formula & space group & system & expt. & functional & remark & formation energy from the elements [eV/atom] \\
\hline
Ru3Ni & Pmmm & - & - & PET-OMat-S (machine-learned potential) & - & 0.13 \\
RuCo2Ni2 & R-3m & - & - & MACE-MPA-0 (machine-learned potential) & - & 0.12 \\
NaLaZr2O6 & Imm2 & - & - & DFT-PBEsol & - & -3.24 \\
Sc2Ta2GaAs & F222 & - & - & r2SCAN+D3(BJ) & doubtful: it includes the strain energy of another functional's geometry & -0.63 \\
Cd3Zn2S3TeSe & P1 & - & - & DFT-PBEsol & - & -0.59 \\
Al2NP & Pmc21 & - & - & MACE-MPA-0 (machine-learned potential) & - & -0.92 \\
Ti4NbN5 & I4/m & - & - & DFT-PBE & - & -1.60 \\
TiZr2SnS8 & C2/m & - & - & DFT-PBEsol & - & -1.18 \\
Ag2AlInCl8 & P-1 & - & - & DFT (r2SCAN) & doubtful: it includes the strain energy of another functional's geometry & -1.22 \\
Mg2Cd6Se4Te3S & Cm & - & - & DFT-PBEsol & - & -0.62 \\
WMoSTe3 & Pmc21 & atomically thin sheet, 1 layer & - & vdW-DF-C09 & doubtful: it includes the strain energy of another functional's geometry & -0.22 \\
Cd4Zn3HgSe8 & Cm & - & - & PET-MAD-S 1.6 (machine-learned potential) & - & -0.73 \\
AuSn2 & I4/mmm & - & AuSn2 (ε, Pbca): formation enthalpy = -42.43 kJ/mol (273 K) & rev-vdW-DF2 & - & 0.00 \\
orthorhombic silver indium sulfide & - & - & - & r2SCAN+rVV10 & - & -0.61 \\
WMoO5 & Amm2 & - & - & DFT-PBEsol & - & -2.09 \\
GeTiO3 & R-3 & - & - & rSCAN & doubtful: it includes the strain energy of another functional's geometry & -2.50 \\